DFT results

Cs8AuI3Br4 [R-3m] | r2SCAN+rVV10 | formation enthalpy -1.69 eV per atom